Simulation summary

Zr(cyclo[CCHCHCHCH])Cl3 adsorbed on Si-terminated ZrSi2(021) (axes c < a < b) by rev-vdW-DF2 => net Bader charge on the adsorbate -0.91 e, work function change on adsorption (one adsorbate per 0.92 nm²) -0.27 eV, highest harmonic wavenumber of the adsorbate 3141 cm-1
CH<sub>2</sub>C(CH)NH adsorbed on Al/Cu-terminated θ-CuAl<sub>2</sub>(101) by rev-vdW-DF2 (remark: a pose that displaces a surface atom is lower) => net Bader charge on the adsorbate -1.84 e, work function change on adsorption (one adsorbate per 1.41 nm²) -0.21 eV, highest harmonic wavenumber of the adsorbate 3395 cm-1
AlCl3 adsorbate on gamma-TiAl(110) (Al termination) precovered with Cl at 8.8 nm⁻², 1.37 nm² of surface per periodic cell by rev-vdW-DF2 (remark: the surface itself rearranges; the layer rearranges into a higher form than its reference, and a lower one may exist; an adsorbed state may be short-lived; the layer has a lower arrangement that the search missed; the search may have missed a lower arrangement of the layer; may include a further rebuilding of the surface; the layer is metastable) => net Bader charge on the adsorbate -1.21 e, work function change on adsorption -0.45 eV, highest harmonic wavenumber of the adsorbate 419 cm-1
SiHCl3 adsorbed on Ru/Si-terminated CsCl-type RuSi(110) precovered with 6.2 CO per nm², simulation cell of 0.97 nm² in the surface plane by rev-vdW-DF2 => net Bader charge on the adsorbate -0.01 e, work function change on adsorption -0.01 eV, highest harmonic wavenumber of the adsorbate 2213 cm-1
Ni(CH3CH(CH2)NCHCHNCH(CH3)CH3)(iPr-dad) adsorbed on Al-terminated NiAl(100), iPr-dad: 1,4-diisopropyl-1,4-diazabutadiene by rev-vdW-DF2 => net Bader charge on the adsorbate -4.11 e, work function change on adsorption (one adsorbate per 1.49 nm²) -1.02 eV, highest harmonic wavenumber of the adsorbate 3010 cm-1
TaF5 adsorbed on TiN(111), with a full layer of NH in the places of the next N, coverage 1.08 per nm², intact by r²SCAN+rVV10 (remark: an idealized termination) => net Bader charge on the adsorbate -0.26 e, work function change on adsorption 2.37 eV
pyridine adsorbed on GaN(0001), with three Cl for every four top Ga atoms, coverage 0.95 per nm², intact by r²SCAN+rVV10 (remark: the slab has an unscreened polarization field) => net Bader charge on the adsorbate 0.02 e, vacuum level shift on adsorption -0.12 eV
CCHCHCHCCHCHC(ads) on Pt(111) by rev-vdW-DF2 => net Bader charge on the adsorbate -0.32 e, work function change on adsorption (one adsorbate per 1.29 nm²) -1.19 eV, highest harmonic wavenumber of the adsorbate 3096 cm-1